1. RbKMgSnTe4 (P422): hybrid DFT (HSE06) energy relative to the ordered I222 structure 9.732 meV per atom